rev-vdW-DF2//r2SCAN+rVV10 run on clean (110) surface of molybdenum, reaction [C2H5O]* + Hf(NMe2)4 → NMe2* + [C2H5O]Hf(NMe2)3 (Hf(NMe2)4 = tetrakis(dimethylamido)hafnium) at a full inhibitor layer of ethanol (bound by EtOH → C2H5O* + ½ H2; 5.9 per nm²), less one molecule per cell,, slab cell with a surface area of 1.54 nm² (remark: not checked against measurements; the reference layer relaxed to a lower form; the separated products may be too high) finished: ΔEr for non-interacting reactants going to non-interacting products = 0.35 eV
HSE06-D3(BJ)//r2SCAN+rVV10 run on Ge(100)-(2×1), with one H on each dimer atom, etch step (*Ge)2(*GeH)GeH + HBr(g) → (*Ge)2GeHBr + *GeH2 (HBr breaking the Ge-Ge dimer bond), 1.28 nm² cell (remark: not checked against measurements) finished: E_ads = E(surface + reactant) − E(surface) − E(reactant) = -0.22 eV, relative energy of the product (separated reactants = 0) = -0.79 eV
r2SCAN-D4//ωB97X-D3(BJ) run on gas-phase ion-pair formation e⁻ + GaEtCl → GaCl⁻ + C2H5⁺ + e⁻ (remark: not checked against measurements) finished: 0 K thermochemical threshold energy = 8.65 eV
r2SCAN+rVV10 run on CF₄ on the fully Si–CH₃ terminated Si(111) surface, coverage 0.87 × 10¹⁴ cm⁻², molecular state finished: minimum nonbonded F(ads)···H(surf) distance = 2.74 Å, largest change in d(C–F) from the free to the adsorbed molecule = -0.001 Å